formula  symmetry  case  theory  remark  result
the reaction RhCl(CO)2* + B* → Rh(CO)2* + BCl* on Rh(100)  -  -  RPBE//rev-vdW-DF2  this method puts whole depositions too far uphill  energy of reaction with all species adsorbed separately -0.05 eV
breaking of the Si-N bond of the SiN_x model cluster Si(NH$_2$)$_2$(OH)-NHSiH$_3$ by the H$_3$PO$_4$/H$_3$O⁺ pair in water  -  reactants plus 3 explicit H2O, preformed etchant complex conc. 1 M, associative mechanism  ωB97M-V/C-PCM//B3LYP-D4  this method missed its lab check; no saddle was found, so a constrained structure stands in for it  G(TS4) − G(separated reactants) for Si-N cleavage at 25 °C -37.9 kJ mol⁻¹
amorphous In-Ga-Zn oxide (In:Ga:Zn = 1:2:1)  -  Ga atom (with a share of the trapped electrons; neighbours O at 1.85, 1.88 and 1.89 Å; nearest metal Ga at 2.47 Å; 1.59 Å from the defect) at an O vacancy (charge 0; the missing O was bonded to 1 In and 2 Ga; nearest metals Ga at 1.6 Å, Ga at 1.6 Å, In at 2.9 Å, Ga at 3.1 Å and Zn at 3.1 Å)  r²SCAN  a learned potential made the glass  increase in s-electron count within the atomic sphere relative to the same atom without the defect 0.07
reaction Cu(hfac)(cod)* + O* → Cu(hfac)* + cyclo[CH(O)CH2CH2CHCHCH2CH2CH]* on Cu(111)  -  cod: 1,5-cyclooctadiene, hfac: hexafluoroacetylacetonate  r2SCAN+rVV10//rev-vdW-DF2  the same calculation in rev-vdW-DF2 missed its lab check; the saddle is only one stage's, and another may be higher; the barrier may be far too high, as the path may not begin at the reactant's lowest pose; DFT didn't follow the whole path  E$_{TS}$ − E$_{IS}$, with the reactants adsorbed separately as the initial state 0.87 eV
near-interface interstitial H atom in the Al$_2$SiO$_5$-on-GaN(0001) stack  -  a-Al$_2$SiO$_5$ on N-face GaN(000$\bar{1}$), interface 2, 2.8 Å into the a-Al$_2$SiO$_5$, 1 O neighbours for q = +1, 1 Al for q = -1  r²SCAN  one site in one model; one charge is only metastable; its depth differs with its charge; the same calculation in HSE06 missed its lab check  thermodynamic charge transition level ε(+1/0) referenced to the GaN valence band maximum 4.77 eV; thermodynamic charge transition level ε(+1/-1) referenced to the GaN valence band maximum 2.85 eV
α-cristobalite SiO$_2$(101) with a single-silanol density of 4.9 nm⁻²  -  band of the bend of OH bonded to Si (mixed with the motion of the slab's own bonds; Si-O stretch of OH bonded to Si; the lower in wavenumber of 2 such; 2 modes per cell) at the reacting site after the step O-HfCl3* + HCOOH → O-HfCl2(O2CH)* + HCl (earlier: HfCl4 binds at O-H and loses Cl as HCl), lateral cell size 1.6 nm²  PBEsol  not checked against measurements; another conformer than in r2SCAN+rVV10; the product may have lower forms; less sure, as it couples to atoms that were held; rough, from few k-points  I$_{IR}$ per cell (in-plane, x + y) 340 km/mol
hydroxylated hexagonal (wurtzite) ZnO(10$\bar{1}$0) with terminal OH at 3.0, bridging OH at 3.0 and H$_2$O at 3.0 per nm²  -  O atom (in C5H7O2; bonded to C, and to Zn of the surface; one of 2 alike) of reacted acetylacetone (enol) (split into C5H7O2 (on Zn) and H (on O)), adsorbed at a surface density of 0.75 × 10¹⁴ per cm²  PBEsol ΔSCF on r2SCAN+rVV10 geometries  not checked against measurements; other products may be lower  shift in oxygen 1s binding energy from that of oxygen bonded to carbon in acetylacetone vapor -1.36 eV
gas-phase dissociation CrO2(NMe2)2 → CrO2(NMe2) + NMe2  -  -  ωB97M-V//ωB97X-D3(BJ)  not checked against measurements; the double hybrid and the other functionals disagree  BDE(0 K) 2.11 eV
amorphous In-Ga-Zn oxide (In:Ga:Zn = 1:4:1)  -  Ga atom (bonded to 5 O at 1.88 to 1.98 Å), defect-free, quenched sample 3  LAK on r2SCAN geometries  such values missed their lab check; a learned potential made the glass  gallium-71 quadrupolar coupling C_Q -11.0 MHz
CoSi$_2$  Fm$\bar{3}$m, #225  Nb$_{\mathrm{i}}$  r²SCAN  not checked against measurements  E$_{sol}$(Nb) vs. bulk Nb 0.21 eV
In$_2$O$_3$ in the amorphous state  -  In atom (neighbours O at 2.06, 2.10, 2.15, 2.17 and 2.18 Å; nearest metal In at 2.93 Å; 2.42 Å from the defect) at an O vacancy (charge +2; the missing O was bonded to 4 In; nearest metals In at 2.4 Å, In at 2.4 Å, In at 2.4 Å, In at 2.5 Å and In at 3.1 Å)  r2SCAN ΔSCF  not checked against measurements; a learned potential made the glass; without the cell's charged background, about 0.2 eV higher per unit of positive charge  In 3d BE shift vs. mean In BE of the defect-free film 0.06 eV
homogeneous gas-phase protolytic reaction between RhClI$_2$ and HI producing RhI$_3$ and HCl  -  -  CCSD(T)//ωB97X-D3(BJ)  the same calculation in ωB97M-V missed its lab check on activation energies; a ground state's spin is unsure; its basis overbinds saddles with such heavy atoms, so the barrier is probably too low  298 K activation enthalpy for the singlet channel measured from the separated-reactant asymptote -45.4 kJ mol⁻¹